crystal & symmetry & theory & result \\
\hline
Pt$_{5}$Pd$_{2}$Sc$_{5}$ & C2/m & r²SCAN & ε$_{2}$^inter(0.5 eV) 123; ε$_{2}$^inter(0.75 eV) 60; ε$_{2}$^inter(1 eV) 33; ε$_{2}$^inter(1.25 eV) 22; ε$_{2}$^inter(1.5 eV) 18; ε$_{2}$^inter(2 eV) 13 \\
VCrFeSi & F-43m & r²SCAN & ε$_{2}$^inter(3 eV) 36; ε$_{2}$^inter(5 eV) 10 \\
YPd4Sn3 & Pm & r²SCAN & ε$_{2}$^inter(0.5 eV) 83; ε$_{2}$^inter(0.75 eV) 49; ε$_{2}$^inter(1 eV) 45; ε$_{2}$^inter(1.25 eV) 34; ε$_{2}$^inter(1.5 eV) 25; ε$_{2}$^inter(2 eV) 16 \\
CaMg15In4 & P4/mmm & r²SCAN & ε$_{2}$^inter(3 eV) 5.0; ε$_{2}$^inter(5 eV) 1.1 \\
Sc2Po3 & C2/m & r²SCAN+rVV10 & ε$_{2}$^inter(0.5 eV) 0.01; ε$_{2}$^inter(0.75 eV) 0.12; ε$_{2}$^inter(1 eV) 2.7; ε$_{2}$^inter(1.25 eV) 5.9; ε$_{2}$^inter(1.5 eV) 9.9; ε$_{2}$^inter(2 eV) 17 \\
InHg$_{2}$Se & C2/m & r²SCAN+rVV10 & ε$_{2}$^inter(0.5 eV) 1.9; ε$_{2}$^inter(0.75 eV) 1.5; ε$_{2}$^inter(1 eV) 1.2; ε$_{2}$^inter(1.25 eV) 4.4; ε$_{2}$^inter(1.5 eV) 11; ε$_{2}$^inter(2 eV) 17 \\
HfCuGaAl & Pmmm & r²SCAN & ε$_{2}$^inter(0.5 eV) 20; ε$_{2}$^inter(0.75 eV) 20; ε$_{2}$^inter(1 eV) 21; ε$_{2}$^inter(1.25 eV) 19; ε$_{2}$^inter(1.5 eV) 17; ε$_{2}$^inter(2 eV) 17 \\
IrCaB & P$\bar{6}$m2 & r²SCAN & ε$_{2}$^inter(0.5 eV) 103; ε$_{2}$^inter(0.75 eV) 18; ε$_{2}$^inter(1 eV) 6.2; ε$_{2}$^inter(1.25 eV) 3.2; ε$_{2}$^inter(1.5 eV) 2.1; ε$_{2}$^inter(2 eV) 6.1 \\
Au$_{2}$Y$_{6}$Se$_{3}$S & C2/m & r²SCAN & ε$_{2}$^inter(0.5 eV) 42; ε$_{2}$^inter(0.75 eV) 27; ε$_{2}$^inter(1 eV) 20; ε$_{2}$^inter(1.25 eV) 16; ε$_{2}$^inter(1.5 eV) 14; ε$_{2}$^inter(2 eV) 9.0 \\
Ga$_{2}$PdLa & Cmmm & r²SCAN & ε$_{2}$^inter(3 eV) 8.3; ε$_{2}$^inter(5 eV) 8.2 \\
In$_{3}$ZnY$_{2}$ & Pmm2 & r²SCAN & ε$_{2}$^inter(3 eV) 15; ε$_{2}$^inter(5 eV) 6.7 \\
Ga$_{3}$Y$_{3}$Si$_{2}$ & Cmcm & r²SCAN & ε$_{2}$^inter(3 eV) 14; ε$_{2}$^inter(5 eV) 9.7 \\